1. Mo (space group Im-3m), +0.8% biaxial strain in the (110) plane: PBEsol+DMFT largest screened d-shell local moment in the paramagnetic phase 0.000 μ_B, largest instantaneous d-shell magnetic moment 1.748 μ_B, ratio of the quasiparticle effective mass to the band mass 1.103
2. RhAl₃S₆ (space group No. 148), +1.6% uniaxial strain along [0001]: PBEsol+DMFT largest screened d-shell local moment in the paramagnetic phase 0.022 μ_B, largest instantaneous d-shell magnetic moment 1.154 μ_B
3. La2CoSn (space group R3m): PBEsol+DMFT largest screened d-shell local moment in the paramagnetic phase 0.306 μ_B, largest instantaneous d-shell magnetic moment 1.518 μ_B, ratio of the quasiparticle effective mass to the band mass 1.224
4. MoSnS2Se2 (space group P-6m2): PBEsol+DMFT largest screened d-shell local moment in the paramagnetic phase 0.121 μ_B, largest instantaneous d-shell magnetic moment 1.774 μ_B, ratio of the quasiparticle effective mass to the band mass 1.047